Simulation summary

formula; symmetry; method; CIELAB lightness L*; CIE a*; CIELAB b*; chroma C*
neodymium antimonide (NdSb); P4/mmm; r2SCAN+rVV10; 75; 0.00; -2; 2